{"compound": "L10 AlTi", "system": "Fe_Al, x_Fe = 6.25%", "method": "DFT-PBEsol", "electronic density of states near the Fermi level (within about 0.4 eV) [states/eV per atom]": 0.873}
{"compound": "tetragonal Ga3PdPt4Sr2", "space_group": "P-4m2, No. 115", "system": "neutral Va_Sr, 30-atom host supercell", "method": "r2SCAN+SOC", "electronic density of states near the Fermi level (within about 0.4 eV) [states/eV per atom]": 0.376}
{"compound": "hexagonal Ca3Ga3PtSn2(10-10) surface", "space_group": "P-62m, No. 189", "system": "6.2 Å thick", "method": "DFT-PBEsol", "vacuum work function [eV]": 3.6}
{"compound": "monoclinic Hf2Se8TaTi", "space_group": "P2/m, No. 10", "system": "Te_Se (site 2 of 4), 1 out of 16", "method": "HSE06+D3(BJ)", "remark": "doubtful: it includes the strain energy of another functional's geometry", "substitution energy [eV]": 0.7}
{"compound": "orthorhombic Co6FeGa5(0 1 0) surface", "space_group": "Cmmm, No. 65", "system": "18.1 Å thick", "method": "DFT-PBEsol", "surface formation energy [J/m2]": 1.6}
{"compound": "MoSTe", "system": "two-dimensional structure", "method": "r2SCAN+rVV10", "electron affinity χ [eV]": 4.1}
{"compound": "Rb2ZnAsH", "space_group": "P21/m", "system": "(010) surface, 8.4 Å film", "method": "r2SCAN+SOC", "surface formation energy [J/m2]": 0.4}
{"compound": "rhombohedral Cl3CsMn", "space_group": "R3m, No. 160", "method": "DFT-PBEsol", "computed width of the largest electronic gap close to EF [eV]": 1.671, "computed energy separation between the highest filled and lowest empty states [eV]": 1.671}
{"compound": "hexagonal Cl3I3Ti2", "space_group": "P-62m, No. 189", "system": "Te_I, 1 out of 9", "method": "HSE06+D3(BJ)", "computed energy separation between the highest filled and lowest empty states [eV]": 0.000}
{"compound": "orthorhombic FeNb2Ta3(0 1 0) surface", "space_group": "Cmmm, No. 65", "system": "13.5 Å thick", "method": "r2SCAN+rVV10", "remark": "doubtful: it includes the strain energy of another functional's geometry", "surface formation energy [J/m2]": 2.8}
{"compound": "hexagonal AsBiZr2", "space_group": "P63/mmc, No. 194", "method": "DFT-PBEsol", "electronic density of states near the Fermi level (within about 0.4 eV) [states/eV per atom]": 0.333}
{"compound": "Ag2Au6Al", "space_group": "Immm", "method": "AM05", "computed bandgap energy [eV]": 0.0}
{"compound": "monoclinic Hf4NO(0 0 1) surface", "space_group": "P21/c, No. 14", "system": "14.0 Å thick", "method": "HISS", "remark": "doubtful: it includes the strain energy of another functional's geometry", "surface formation energy [J/m2]": 2.8}
{"compound": "trigonal Mo3S2Te6Ti", "space_group": "P3m1, No. 156", "system": "neutral Mo_Te (site 4 of 6), 36-atom supercell, referenced to the pure elements", "method": "r2SCAN+rVV10", "E_form [eV]": 4.2}
{"compound": "monoclinic Au5Ni", "space_group": "C2/m, No. 12", "method": "PET-OMat-S (machine-learned potential)", "formation enthalpy [eV atom⁻¹]": 0.0}
{"compound": "BaSr3S4", "space_group": "P4/mmm", "system": "(110) surface, 9.1 Å film", "method": "HISS", "electron affinity χ [eV]": 1.5}
{"compound": "tetragonal AgCuScY(1 1 0) surface", "space_group": "P4mm, No. 99", "system": "7.2 Å thick", "method": "DFT-HSE06", "remark": "doubtful: it includes the strain energy of another functional's geometry", "surface formation energy [J/m2]": 1.2}
{"compound": "rhombohedral Cr3InMg2S8", "space_group": "R-3m, No. 166", "method": "DFT-r2SCAN", "remark": "not the ground state", "largest local magnetic moment (spin contribution) [μ_B]": 2.921}
{"compound": "RuCo2Al", "space_group": "Fm-3m", "system": "(110) surface, 4.1 Å film", "method": "DFT-PBEsol", "mean nearest-neighbor separation [angstrom]": 2.392, "separation of the film's two opposite outermost atomic planes [angstrom]": 2.301, "minimum nearest-neighbour distance [angstrom]": 2.365}
{"compound": "trigonal S4Se2Zr3", "space_group": "P-3m1, No. 164", "system": "Te_Se, 1 out of 14", "method": "PET-OMAD-S+D3(BJ) (machine-learned potential)", "substitution energy [eV]": 0.7}
{"compound": "orthorhombic BrLuS", "space_group": "Pmmn, No. 59", "system": "As_S, 1 out of 8", "method": "BEEF-vdW", "total spin moment ms of the cell [μ_B]": 0.997, "largest local magnetic moment (spin contribution) [μ_B]": 0.314}
{"compound": "rhombohedral AgCu6", "space_group": "R-3, No. 148", "method": "DFT-PBEsol", "electronic density of states near the Fermi level (within about 0.2 eV) [states/eV per atom]": 0.310, "G_VRH [GPa]": 49.47, "Young's modulus (Voigt–Reuss–Hill average) [GPa]": 134.4, "C11 [GPa]": 246.7, "C12 [GPa]": 124.4, "C13 [GPa]": 104.4}
{"compound": "trigonal S4VW", "space_group": "P-3m1, No. 164", "method": "rVV10", "electronic density of states near the Fermi level (within about 0.4 eV) [states/eV per atom]": 0.246, "DOS spin polarization near EF [%]": -35.54, "largest local magnetic moment (spin contribution) [μ_B]": 0.780}
{"compound": "trigonal Hf2S10VZr2", "space_group": "P3m1, No. 156", "system": "As_S (site 2 of 10), 1 out of 30", "method": "HSE06+D3(BJ)", "remark": "doubtful: the moment doesn't fit the electron count, so bands are partly filled on this k-mesh", "computed width of the largest electronic gap close to EF [eV]": 0.284, "computed energy separation between the highest filled and lowest empty states [eV]": 0.000, "total spin moment ms of the cell [μ_B]": 3, "largest local magnetic moment (spin contribution) [μ_B]": 1.520}